Crystal & Symmetry & System & Functional & Remark & Result \\
\hline
gaseous Hf(EtCp)⁻ & - & anion of: (ethylcyclopentadienyl)hafnium & ωB97M-V//ωB97X-D3(BJ) & a ground state's spin is unsure & spin multiplicity of the ground state 3 \\
zinc-blende GaAs & - & sodium incorporated on the gallium sublattice (Na_Ga) & r2SCAN with HSE06 band edges & a further charge may be stable & q_max (stable charge states) 0.00 e; q_min (lowest stable charge state) -2 e \\
polar orthorhombic (Pca21) Hf0.5Zr0.5O2 with Pb on 9.38% of the cation sites and compensating vacancies on 4.69% of the O sites & - & stress-free, one quasi-random Zr15Hf14Pb3O61 cell, uniform polarization reversal with oxygen crossing the cation planes, through Pbcm & DFT-PBEsol & the same calculation in r2SCAN+rVV10 missed its lab check; real films switch at far lower fields & intrinsic Ec from the steepest slope of the path (forward) 14.4 MV/cm; backward-switching intrinsic Ec, from the steepest gradient of the energy–polarization path 15.1 MV/cm \\
splitting of a free SiFCl2Br molecule into neutral SiFClBr and Cl fragments & - & - & r2SCAN-D4//ωB97X-D3(BJ) & not checked against measurements & 0 K bond dissociation energy 4.62 eV \\
wurtzite-type Al0.67Sc0.33N containing 8.33 at.% substitutional phosphorus on an anion basis & - & cell relaxed to zero stress, single Al32Sc16P4N44 SQS, all units switched together via the layered hexagonal phase & DFT (LDA) & not checked against measurements & polarisation switching barrier 140.3 meV per formula unit; energy of the switched state referenced to the as-built state, dopants staying on the same sites 8.6 meV per formula unit; spontaneous polarisation along c, taken as half the switched charge 105.0 μC/cm2 \\
Hf(OtBu)4 adsorbed on Ru(0001), with a quarter layer of O in hcp hollows (2×2) & - & associative (non-dissociative) adsorption at 0.57 nm⁻² & vdW-DF2 & a bond of the surface opens & shortest bond from adsorbate Hf to surface O 2.18 Å \\
amorphous indium gallium zinc oxide with an atomic ratio of In:Ga:Zn = 5:1:6 & - & O atom (bonded to 3 In and 1 Zn at 1.99 to 2.26 Å), defect-free, melt-quenched sample 2 & r2SCAN with semicore states & such values missed their lab check; a learned potential made the glass & NQCC C_Q for ¹⁷O 3.23 MHz \\
wurtzite Al0.67Sc0.33N with compensating vacancies on 2.08% of the cation sites and compensating vacancies on 2.08% of the N sites & - & stress-free, one quasi-random Al31Sc16N47 cell, uniform polarization reversal through the layered hexagonal structure & DFT-r2SCAN & - & spontaneous polarisation along c, taken as half the switched charge 98.3 μC/cm2 \\
non-crystalline SiO2 with 4.1 surface OH groups per square nanometer & - & reaction O-H* + MoCl5 → O-MoCl4* + HCl at a full inhibitor layer of HCOOH (bound by HCOOH + OH* → CHO2* + H2O; 4.1 per nm²), less one molecule per cell,, surface cell area 1.45 nm², p = 10 Pa & transition-state theory on HSE06-D3(BJ)//r2SCAN+rVV10 & not checked against measurements; one patch of a glass that a learned potential made; the slab has a lower form; with estimated vibrations & log₁₀ of the net reaction rate per surface site (s⁻¹) at 250 °C, side reactions ignored -9.3; log₁₀ of the net reaction rate per surface site (s⁻¹) at 400 °C, side reactions ignored -7.5; log₁₀ of the net reaction rate per surface site (s⁻¹) at 550 °C, side reactions ignored -6.3 \\
5-layer stack of BN in Ab Bc Cb Ac Ca stacking & - & atomic planes listed from the bottom, A/B/C for anions and a/b/c for cations & rev-vdW-DF2 with spin-orbit coupling & not checked against measurements & valence band edge vs. the vacuum level above the top surface (at 0.95 of the way along Γ→K) -6.040 eV; proportion of the valence-band-edge state localised in layer 1 from the bottom 0.00 %; proportion of the valence-band-edge state localised in layer 2 from the bottom 0.00 %; proportion of the valence-band-edge state localised in layer 3 from the bottom 0.00 %; proportion of the valence-band-edge state localised in layer 4 from the bottom 37 %; proportion of the valence-band-edge state localised in layer 5 from the bottom 63 % \\
clean (111) surface of platinum & - & one impact of a neutral 14.3 eV Xe atom, incident angle 45° (0° = normal), undeflected path 1.08 Å from one Pt and 1.87 Å from a second, both in the topmost layer, sample at 0 K & r2SCAN molecular dynamics & not checked against measurements; one trajectory, not a mean & final number of broken substrate bonds 0.00 \\
Ti3AlN & Pm-3m & r2SCAN structure & LAK & the lattice has imaginary phonons at 295 K in one or more functionals & ρ₀ × λ, isotropic constant electron mean free path 20.0 ×10⁻¹⁶ Ω m² \\
Y,F-codoped polar orthorhombic ZrO2 (Pca2₁) with Y on 6.25% of cation sites and F on 3.12% of anion sites & - & zero stress, one Zr30Y2O62F2 SQS supercell, coherent switching, oxygen moving across the cation planes, Pbcm pathway & DFT-r2SCAN & the same calculation in r2SCAN+rVV10 missed its lab check; real films switch at far lower fields & intrinsic Ec from the steepest slope of the path (forward) 14.3 MV/cm; backward-switching intrinsic Ec, from the steepest gradient of the energy–polarization path 14.4 MV/cm \\
calcium-doped tetragonal HfO2 (space group P42/nmc) with Ca on 6.25% of its cation sites and compensating vacancies on 3.12% of its O sites & - & Hf30Ca2O62 SQS supercell, one configuration, matched to the polar phase's (001) plane at +2% biaxial strain, own lowest-energy orientation & DFT (LDA) & the same calculation in r2SCAN+rVV10 missed its lab check; the tetragonal cell is distorted, and is tetragonal only on average & mean static k value at fixed strain 30.1; zero-frequency out-of-plane permittivity, strain-clamped, with in-plane fourfold axis 36.3; smallest principal static relative permittivity, strain-clamped 23.1; intermediate principal static dielectric constant (strain-clamped) 29.1; largest eigenvalue of the static dielectric tensor at fixed strain 38.1 \\
beta-Si3N4 & - & titanium interstitial (Ti_i), spin-polarized, total moment 3 μB at charge state +1 and 2 μB at charge state 0 & DFT-r2SCAN & one charge is never the lowest (negative U); such energies were too low in their lab check & vertical luminescence energy for conduction-band electron capture, initial defect charge +1 0.21 eV; Franck-Condon photoionization energy for electron release from charge 0 1.34 eV; vertical luminescence energy for valence-band hole capture, initial defect charge 0 3.65 eV; optical ionization energy (vertical) for hole detrapping from charge +1 4.78 eV \\
slab model of the tetragonal Hf0.5Zr0.5O2 (112) surface (P42/nmc, free-standing, 8 cation layers) & - & indices based on a 3.6 × 3.6 × 5.2 Å unit cell, layered Hf/Zr ordering, 3 adsorbed H2O per face, 37 Å² surface cell & r2SCAN on r2SCAN+rVV10 geometries & not checked against measurements; it may have no barrier to the lower form; some molecules are loosely bound and turn easily; sensitive to the arrangement of H; only metastable & absolute vacuum-level difference between the two surfaces 0.01 eV \\
the gas-phase dissociative ionization e⁻ + MoO(OH) → MoO⁺ + OH + 2 e⁻ & - & - & PBE0-D3(BJ)//ωB97X-D3(BJ) & not checked against measurements; a ground state's spin is unsure & thermochemical threshold at 0 K 12.45 eV \\
a free-standing (0001) film of 6 cation layers cut from layered hexagonal (P63/mmc) ZnO & - & indexed on a 3.4 × 3.4 × 4.4 Å cell, bare & r2SCAN+rVV10 & not checked against measurements & d_1,2 (cation layers numbered from the surface, mean of both surfaces) 2.175 Å; d_2,3 (cation layers numbered from the surface, mean of both surfaces) 2.232 Å; d_3,4 (cation layers numbered from the surface, mean of both surfaces) 2.219 Å \\
clean copper (111) surface & - & reaction RuO4 → RuO3* + O* at a full inhibitor layer of trichloro(propyl)silane (bound by Si(nPr)Cl3 → SiC3H7Cl2* + Cl*; 2.0 per nm²), surface cell area 1.48 nm² & r2SCAN+rVV10 & not checked against measurements; from a constrained structure, not a true saddle; the inhibitors move aside, over an unknown barrier; the top may be a constrained point on the way into the layer & apparent barrier (transition state vs. separated reactants) -0.43 eV; ΔETS, inhibited minus uninhibited surface, each at its best site 2.37 eV \\
gas-phase dissociation GeCl2(OMe2) → GeCl2 + Me2O & - & - & ωB97M-V//ωB97X-D3(BJ) & not checked against measurements & 0 K bond dissociation energy 0.68 eV \\
a-InZnO (In:Zn = 1:5) & - & O atom (bonded to 3 In and 1 Zn; 2.95 Å from the defect) at interstitial H (charge -1; as a hydroxyl; nearest metals Zn at 2.4 Å, Zn at 2.5 Å, Zn at 2.5 Å, Zn at 2.5 Å and Zn at 2.6 Å) & LAK on r2SCAN geometries & such values missed their lab check; a learned potential made the glass; it may ionize in a larger cell; metals trap two of the electrons, and in HSE06 such forms are almost never as stable as charge +1 & NQCC C_Q for ¹⁷O 3.04 MHz \\
Rh(acac)(CO)2 adsorbed on Al/Rh-terminated RhAl(110) & - & acac: acetylacetonate & optB88-vdW//rev-vdW-DF2 & the same calculation in rev-vdW-DF2 missed its lab check on binding energies & free energy of adsorption with harmonic vibrational contributions at 200 °C and 10 Pa -1.14 eV; free energy of adsorption with harmonic vibrational contributions at 300 °C and 10 Pa -0.81 eV; free energy of adsorption with harmonic vibrational contributions at 400 °C and 10 Pa -0.49 eV \\
neutral complex [Sr(C2H6O7P2)(H2O)5] in water & - & square antiprismatic, singlet, ligand bound by 1 alcohol OH and 2 phosphoryl O, protonated at coordinated alcohol O and phosphoryl O ×2; ligand, in any protonation state: 1-hydroxyethane-1,1-diphosphonate & B3LYP-D4/C-PCM with no outer waters & - & highest harmonic frequency 3850 1/cm \\
the gas-phase reaction Mo(CO)5(PF3) → Mo(CO)4(PF3) + CO & - & - & r2SCAN-D4//PBE0-D3(BJ) & this method missed its lab check & bond dissociation enthalpy at 298 K 174.7 kJ mol⁻¹ \\
AlH2(N(CH3)3) adsorbed on Al/Ni-terminated NiAl(110) & - & - & rev-vdW-DF2 & this method missed its lab check & formation energy referenced to solid Al and gas-phase CH4, NH3 and H2 0.85 eV \\
H2O impurity (one molecule, intact or as two OH) in amorphous 2:1:1 In-Ga-Zn oxide & - & mean over sites beside voids, Fermi level at the conduction band minimum, against water vapour & HSE06 (relaxed in HSE06) & a learned potential made the glass; not checked against measurements, and a related check on crystals missed; without dispersion & formation energy (charge 0, as a whole molecule) -0.37 eV \\
gas-phase reaction MoCl4(NH2) → MoCl3(NH2) + Cl & - & - & a collision-limit estimate on ωB97M(2)//PBE0-D3(BJ) & not checked against measurements & log10 of an upper bound on the high-pressure rate constant in s⁻¹ at 200 °C -9.6; log10 of an upper bound on the high-pressure rate constant in s⁻¹ at 300 °C -4.9; log10 of an upper bound on the high-pressure rate constant in s⁻¹ at 400 °C -1.5 \\
a single Cu adatom on Co(0001) with W in a quarter of its top layer & - & - & RPBE & the added element's arrangement is assumed & nearest Co neighbor distance in the transition-state geometry of the most favorable hop 2.34 Å; transition-state height above the clean surface's topmost atom, for the lowest-barrier hop 2.03 Å; QTAIM (Bader) charge at the saddle point of the lowest-barrier hop 0.01 e; absolute value of the Hirshfeld-projected spin moment on the adatom, easiest-hop TS 0.01 μB \\
H2S adsorbed on bare Ni(111) & - & coverage 1.20 per nm², reacted: split into S (on Ni) and 2 × H (on Ni), 2 S-H bonds opened & rev-vdW-DF2 & the same calculation in r2SCAN+rVV10 missed its lab check; other products may be lower & adsorption energy of the reacted state relative to the gas-phase molecule (negative if exothermic) -2.99 eV \\
aqueous conversion of [Fe(C3H2O4)2(H2O)2]⁻ (octahedral, sextet, ligand bound by 4 carboxyl O) to [Fe(C3H2O4)2(H2O)3]⁻ (octahedral, sextet, ligand bound by 3 carboxyl O) & - & balanced by liquid water; ligand, in any protonation state: malonate & LC-ωPBE-D3(BJ)/SMD//B3LYP-D4 with no outer waters & not checked against measurements & ΔG°(25 °C) 41.4 kJ mol⁻¹ \\
cubic Ir & No. 225 & random substitution of iridium by silicon, 5.8 defects per 100 lattice sites, static lattice, directionally averaged & PBEsol + Kubo-Greenwood & not checked against measurements & ρ0 25.4 μΩ cm; ρ_res/c (c = defect concentration) 4.4 μΩ cm per % of sites \\
amorphous indium gallium zinc oxide with an atomic ratio of In:Ga:Zn = 3:1:2 & - & O atom (neighbours Ga at 1.84 Å (which has 4 O), Ga at 2.05 Å (5 O), Zn at 2.07 Å (5 O), In at 2.30 Å (4 O); 2.94 Å from the defect) at interstitial H (charge -1; as H on metal; nearest metals In at 1.7 Å, Ga at 2.9 Å, In at 3.0 Å, In at 3.4 Å and In at 3.4 Å) & HSE06 on r2SCAN geometries & such values missed their lab check; a learned potential made the glass; usually not the lowest form at this charge & NQCC C_Q for ¹⁷O -3.32 MHz; ηQ 0.61 \\